| compound | space group | method | result |
|---|---|---|---|
| HfZrSi2O8 | I-4m2 | r2SCAN meta-GGA | shear modulus 110 GPa; Young's modulus 286 GPa; Poisson ratio 0.29; density 5.78 g/cm³; hydrostatic bulk modulus 229 GPa; universal anisotropy index 1.0 |
| NbZnMg30O32 | P4/mmm, #123 | r2SCAN meta-GGA | magnetisation 0.058 T |